Simulation summary

Q: What does DFT-PBEsol give for rock-salt lutetium monobismuthide in Fm$\bar{3}$m, no. 225 (uniaxial [001] strain of -1%)?
A: The frequency of the lowest Γ-point optical mode (negative values denote imaginary frequencies) is 119.3 1/cm.

Task: estimate the evGW@r2SCAN result for C7H8N4S in P21 (at 1 GPa).
Answer: calculated minimum vertical band gap 5.561 eV

Task: estimate the DFT-r2SCAN result for MnCaF$_6$ in Fm$\bar{3}$m, no. 225 (remark: doubtful).
Answer: hole conductivity effective mass (directional harmonic mean) 5.509 mₑ

Q: What does SevenNet-l3i5 (machine-learned potential) give for Sn2HgZn2Se5 in R3m (remark: without LO-TO splitting)?
A: The ω$_{max}$(Γ) is 195 1/cm.